Computed values

rev-vdW-DF2 predicts that *CCHNH2 → *CCHNH + *H on the Co/Si-terminated CoSi2(110) facet (remark: this method missed its lab check) has an energy barrier for the surface reaction from the adsorbed initial state of 1.04 eV. HSE06 on r2SCAN geometries predicts that an In atom (bonded to 6 O; 3.89 Å from the defect) at interstitial H (charge +1; as a hydroxyl; nearest metals Zn at 2.5 Å, Zn at 2.5 Å, Zn at 2.6 Å, In at 2.7 Å and In at 3.2 Å) in amorphous In-Ga-Zn oxide (In:Ga:Zn = 2:1:3) (remark: such values missed their lab check, which had only other elements; a learned potential made the glass; includes a lasting rearrangement of the glass) has a ¹¹⁵In NQCC (C_Q) of 179 MHz. HSE06 gives Mg_Ga–Al_Ga in β-gallium oxide (charge 0, spin 1/2, on the Ga site with 6 O at a mean 2.00 Å and the Ga site with 6 O at a mean 2.00 Å, about C1 symmetry, nucleus: Mg with 6 O at 1.97 to 2.17 Å, part of the defect, 2.17 Å from the atom with the most spin) (remark: the isotropic part lacks core polarization) a principal value of A(²⁵Mg) with the lowest magnitude of 1.28 MHz, a ²⁵Mg principal hyperfine coupling constant of intermediate magnitude of 2.06 MHz and a largest-magnitude ²⁵Mg A-tensor eigenvalue of 2.07 MHz. r2SCAN+rVV10 gives CF2 adsorbed on bare zinc-blende ZnS(110) (coverage 0.82 per nm², intact) (remark: a bond of the surface opens) a substrate deformation energy E_def,sub of 1.36 eV, an E(adsorbate in adsorbed geometry) − E(relaxed free adsorbate) of 0.23 eV, an interaction energy between the distorted adsorbate and distorted surface of -2.55 eV, a nonlocal dispersion contribution to the adsorption energy of -0.19 eV, a change in vibrational zero-point energy (ZPE) due to adsorption of 0.08 eV and an ω_max of the adsorbate (harmonic) of 1015 cm-1. HSE06 gives an N vacancy near the interface of SiO2 on the polar faces of Al0.25Ga0.75N (0.7 Å into the Al0.25Ga0.75N from interface 2, the N face, (000-1), of Al0.25Ga0.75N against SiO2, at a site bonded to 1 Al + 2 Ga + 1 Si) (remark: one site in one model; a metastable level; the defect moves or rebonds away from this site; includes a wider rearrangement of the stack; its rebonding leaves an atom further out short of a bond; this method missed its lab check; includes rebonding) a mass-weighted displacement ΔQ between charge states +2 and +1 of 12.3 amu^½ Å. r2SCAN gives the Mn-H pair (Mn on Cu's site and interstitial H) in CuAl2 (space group I4/mcm) (θ phase structure, 96-site supercell, 3.39 Å apart, sharing 1 host neighbour, H beside 2 Al) (remark: the functionals find different magnetic states) a local magnetic moment on Mn of 2.75 μB and a local magnetic moment on H of 0.00 μB. DD-PBE0 on HSE06 geometries predicts that interstitial vanadium (V, which isn't a vacancy) in zinc-blende SiGe (space group F-43m) (an ordered alloy, charge 0, spin 1/2, about C3v symmetry, nucleus: Ge with 4 Si at 2.38 to 2.40 Å, 4.91 Å from the atom with the most spin) (remark: the ground state is unsure) has a spin density integrated over the atom's Voronoi cell of 0.025 electrons. HSE06-D3(BJ)//r2SCAN+rVV10 gives the etch step *Ti + *OH + HCl(g) → *Ti-Cl + H2O(g) (HCl turning OH into H2O) on hydroxylated anatase TiO2 (001) surface, 4.7 terminal OH nm⁻² (1.28 nm² supercell) (remark: not checked against measurements; other bonds change too) a most favorable ΔEr among the sites examined, with reactants and products both at infinite separation of -0.15 eV. r2SCAN molecular dynamics gives a recoil event initiated on the molybdenum sublattice of MoS2 (molybdenum disulfide) (2H polytype, coordinated by 6 S, 150-atom supercell, T = 0 K, r2SCAN+rVV10 lattice parameters, recoil direction about 3° from [-1010] and 38° from the direction to a bonded neighbor, impact parameter 1.5 Å with the S atom 1.9 Å ahead, single trajectory at a recoil energy of 42.8 eV) an E_kin of the PKA at 69.65 fs of 1.79 eV, an E_kin of the PKA at 102.13 fs of 1.47 eV, an E_kin of the PKA at 153.04 fs of 0.21 eV, an E_kin of the PKA at 228.46 fs of 0.66 eV, an E_kin of the PKA at 340.56 fs of 0.19 eV and an E_kin of the PKA at 512.82 fs of 0.25 eV. PBEsol ΔSCF on r2SCAN+rVV10 geometries predicts that a C atom (bonded to 2 H, C and S) of intact adsorbed BuSH on pristine monoclinic HfO2(-111) (areal coverage of 0.76 per square nanometer) (remark: not checked against measurements) has a core-level C 1s binding-energy shift (relative to C bonded to 2 H, C and S in gaseous BuSH) of -0.59 eV. HSE06 predicts that Ru_In in bixbyite indium oxide (space group Ia-3, No. 206) (charge +1, spin 1, on the In site with 6 O at a mean 2.18 Å, about Ci symmetry, nucleus: O with 1 Ru at 2.05 Å and 3 In at 2.19 to 2.25 Å, 2.05 Å from the atom with the most spin, mean of 2 alike) has an oxygen-17 hyperfine interaction tensor eigenvalue closest to zero of 1.24 MHz, an intermediate-magnitude principal value of the ¹⁷O hyperfine tensor of 3.99 MHz, a principal component of A(¹⁷O) with the largest absolute value of -5.56 MHz and a core spin-polarisation contribution to A_iso(¹⁷O) of 0.55 MHz. transition-state theory with Eckart tunneling on PW6B95-D3(BJ)//ωB97X-D3(BJ) predicts that the gas-phase reaction Ta(CH3O)4(OH) + H2O → Ta(CH3O)3(OH)2 + CH3OH (remark: the same calculation in ωB97M-V missed its lab check on rates; overstated, as the saddle lies below the reactants) has a log10(k∞/cm³ molecule⁻¹ s⁻¹) at 100 °C of -13.4, a log10(k∞/cm³ molecule⁻¹ s⁻¹) at 200 °C of -13.5, a log10(k∞/cm³ molecule⁻¹ s⁻¹) at 300 °C of -13.5 and a log10(k∞/cm³ molecule⁻¹ s⁻¹) at 400 °C of -13.5. ωB97M-V/SMD//B3LYP-D4 predicts that the first activated complex formed as HCl splits the aluminum–oxygen bond of AlCl2(H2O)-OAl(OH)2(H2O) (a cluster mimicking Al2O3) in aqueous solution (3 further explicit waters, etchant at 1 mol/L, its parts already together, a path on which the metal first binds the new group; at this point: Al-Cl forms and H transfer) has a WBI(Al–O_leaving) of 0.45, a q_IAO(central Al) of 1.10 e, a leaving O atom charge (IAO) of -0.88 e and a Wiberg bond order of the Al–Cl bond being formed of 0.50. rev-vdW-DF2 gives the band of the antisymmetric N-C stretch of CH3 bonded to N (mixed with the rock of CH3 bonded to N; the 3rd highest in wavenumber of 3 such; 2 modes per cell) at the reacting site after the step Ti(NMe2)4 → Ti(NMe2)3* + NMe2* on bare Ru(0001) surface (1.0 nm² surface cell) (remark: not checked against measurements; the product may have lower forms) an IIR per cell (E ⊥ surface) of 0.2 km/mol. r2SCAN with a full core hole predicts that an O atom (neighbours Ga at 1.93 Å (which has 4 O), In at 2.16 Å (6 O), In at 2.18 Å (5 O), In at 2.41 Å (6 O)) in non-crystalline In–Ga–Zn oxide with [In]:[Ga]:[Zn] = 2:3:1 (defect-free, melt-quenched sample 2, broadened by 1 eV, energy scale aligned to the experimental peak of ZnO) (remark: not checked against measurements; a learned potential made the glass) has a maximum cross-section σ_max of the 1st of 2 O K-edge absorption peaks of 1.23 Mb and an O K-edge XAS peak cross-section (peak 2 of 2) of 0.76 Mb. r2SCAN gives a suspended (001)-oriented film, 1.11 nm in thickness, of NiSi (nickel monosilicide) (space group Pnma, No. 62) (atomic layers: 16, termination: Si on Ni (both surfaces), as-cut outer layer spacing: 0.59 Å, adsorbate: H (ordered, top surface), coverage: 5.9 atoms/nm², temperature: 300 K, current direction: [010]) (remark: not checked against measurements) a Sharvin conductance per unit width of 7.75 G₀/nm, a G_ballistic/A of 0.539 ×10¹⁵ S/m², a ballistic conductance per unit area normalised by its bulk value of 0.951, a relative conductivity σ/σ_bulk (constant-τ approximation, same τ for both) of 0.742 and a ballistic conductance normalized to the clean-film value in the same crystallographic direction of 1.01. r2SCAN+rVV10//rev-vdW-DF2 gives the reaction AlH3(N(CH3)3)* → AlH2(N(CH3)3)* + H* on Al/Ni-terminated NiAl(110) precovered with 3.7 (Cp) per nm² (supercell area of 1.64 nm²) (remark: the same calculation in rev-vdW-DF2 missed its lab check on clean surfaces' barriers; the layer rearranges into a higher form than its reference, and a lower one may exist; the clean surface's cell may differ in width) a change in transition-state energy from the clean surface, with both energies relative to the gas of 1.12 eV. LAK on r2SCAN geometries gives an O atom (bonded to 1 In and 3 Zn; 2.43 Å from the defect) at an O vacancy (charge +2; the missing O was bonded to 1 Ga and 2 Zn; nearest metals Zn at 2.1 Å, Zn at 2.3 Å, Ga at 2.9 Å, Zn at 3.1 Å and Zn at 3.2 Å) in non-crystalline In–Ga–Zn oxide with [In]:[Ga]:[Zn] = 1:1:4 (remark: such values missed their lab check; a learned potential made the glass) a C_Q(¹⁷O) of 2.49 MHz. harmonic transition-state theory on RPBE//rev-vdW-DF2 gives the surface step Al(Me-amd)(C2H5)2(ads) → Al(Me-amd)(C2H5)(ads) + C2H5(ads) on the Al/Ru termination of RuAl(110) (Me-amd: N,N'-dimethylacetamidinate) a log10 of the reverse reaction rate per site in s⁻¹ at unit coverages and 300 °C of 1.7 and a log10 γ at 300 °C, γ = reaction probability per gas-surface collision of -14.2. BEEF-vdW on rev-vdW-DF2 geometries predicts that an ordered monolayer of the alcohol C10H5F17O (R-OH → RO* + H*, R = 1H,1H,2H,2H-perfluorodecyl, H* on a surface anion) on unpassivated (10-10) face of wurtzite ZnO (areal density 2.98 nm⁻², 1-molecule supercell) (remark: this kind of calculation missed its lab check; such changes were mostly too negative; protons moved, so the layer isn't quite the equation's product) has a work function shift ΔΦ on coating (vacuum-level step, excluding band bending) of 0.15 eV. RPBE//r2SCAN+rVV10 gives the reaction PH3(g) → PH2* + H* (dissociative adsorption; PH2 goes to the In atom and H to the As atom) at two bonded surface atoms (bare In and bare As) on unpassivated clean GaAs(110) surface (1.35 nm² supercell) (remark: r2SCAN+rVV10 missed its lab check on barriers) an apparent activation energy (TS relative to the separated reactants) of 1.27 eV and an activation energy of the reverse reaction of 1.21 eV. r2SCAN predicts that a Ga atom (bonded to 4 O; 3.15 Å from the defect) at interstitial H (charge +1; as a hydroxyl; nearest metals Ga at 2.4 Å, Ga at 2.5 Å, Ga at 2.6 Å, In at 2.8 Å and Ga at 2.8 Å) in In-Ga-O in the amorphous phase (In:Ga at. ratio 1:5) (remark: such values missed their lab check; a learned potential made the glass) has a ⁷¹Ga NMR quadrupolar coupling parameter C_Q of -19.4 MHz and a ηQ of 0.81. LC-ωPBE-D3(BJ)/SMD//B3LYP-D4 predicts that SiH(OSiH3)(SiH3)-SiH3 as a cluster model of native oxide on Si, Si-Si bond oxidized by H2O2(aq) with HF(aq) (+3 explicit H2O, [preassociated etchant] = 1 M, stepwise oxidation) (remark: this method missed its lab check) has a free energy of the pre-reaction complex with respect to the isolated reactants at 25 °C of 26.6 kJ/mol, a ΔG of the adduct intermediate with respect to the separate reactants at 25 °C of 71.3 kJ/mol, a G_rel of TS2 (Si–O formation, Si–Si and O–O scission, 2 × H transfer, 25 °C, zero at isolated reactants) of 126.0 kJ/mol and a Gibbs energy ΔG of the post-reactive complex relative to the reactants at infinite separation (25 °C) of -496.8 kJ/mol. r2SCAN+rVV10 predicts that Ga,V co-doped antipolar orthorhombic Pbca ZrO2 with 6.25% Ga and 6.25% V on the cation sites (relaxed lattice parameters and positions (zero stress), one Zr28Ga2V2O64 SQS, no configurational averaging) has an O effective coordination number of 3.3 and an average bond distance of O to its bonded neighbors of 2.110 Å. HSE06-D3(BJ) on r2SCAN+rVV10 geometries predicts that one Si atom on free-standing monolayer h-BN with a divacancy (activated complex for permeation) has a theoretical band gap at Γ for a periodic sheet of 70 atoms of 2.60 eV. ωB97M-V/SMD//B3LYP-D4 gives the third transition state in the aqueous cleavage of the B-O bond of B(OH)2-OSi(OH)3 (a cluster model of borosilicate glass) by HF (4 further explicit waters, etchant at 1 mol/L, associative path; at this point: B-O breaks) a WBI(B–O_leaving) of 0.31, a q_IAO(central B) of 0.99 e and a leaving O atom charge (IAO) of -0.83 e. r2SCAN+rVV10 gives non-polar orthorhombic (Pbcn) HfO2 with N on 3.12% of the anion sites and H on 3.12% of the anion sites (stress-free, Hf32O60N2H2 cell) (remark: not checked against measurements) a total energy relative to the ferroelectric orthorhombic phase (Pca21) of 95.9 meV per formula unit. r2SCAN + transition-state theory with a kT/h prefactor gives an O vacancy near the interface of HfO2 on Ga-terminated GaAs(001) (0.1 Å into the GaAs from interface 1, the upper cation-terminated (001) face of GaAs against HfO2, total charge +1, reaction: H in the O vacancy → the vacancy + H on a nearby anion) (remark: one path at one site in one model; not checked against measurements) a log10(kf/s⁻¹) with zero-point energy correction at 125 °C of -5.0, a log10(kf/s⁻¹) with zero-point energy correction at 400 °C of 2.5, a log10(k_reverse [s⁻¹]) at 125 °C, incl. ZPE of 1.5 and a log10(k_reverse [s⁻¹]) at 400 °C, incl. ZPE of 6.4. transition-state theory with Eckart tunneling on PBE0-D3(BJ)//ωB97X-D3(BJ) predicts that the gas-phase protolysis BH2CH3 + H2 → BH3 + CH4 (remark: the same calculation in ωB97M-V missed its lab check on rates) has a log10(k∞/cm³ molecule⁻¹ s⁻¹) at 100 °C of -19.9, a log10(k∞/cm³ molecule⁻¹ s⁻¹) at 200 °C of -18.4, a log10(k∞/cm³ molecule⁻¹ s⁻¹) at 300 °C of -17.4 and a log10(k∞/cm³ molecule⁻¹ s⁻¹) at 400 °C of -16.7. r2SCAN gives ZnTe (zinc telluride) (space group F-43m, No. 216) a Bader charge of Zn on the site beside 4 Te of 0.59 e and a Bader charge of Te on the site beside 4 Zn of -0.59 e. r2SCAN+rVV10 gives anatase TiO2 with 2 In for Ti and 1 Mo for Ti in 16 formula units (lowest arrangement found, stress-free, space group C2) (remark: not checked against measurements) a greatest distance of any O atom from its ideal site of 0.18 Å. HSE06 gives Si_i in InAl3As4 (space group P-43m, No. 215) (ordered structure, atoms exchanged with the bulk elements) (remark: a lower state may be missing; not checked against measurements) a formation energy (EF = Eg/2) of 3.81 eV, an energetically most favorable charge state, Fermi level halfway between VBM and CBM of 0.00 e, an E_form at the VBM (q = +2) of 1.83 eV, an E_form at the VBM (q = 0) of 3.81 eV and an E_form at the VBM (q = -2) of 7.65 eV.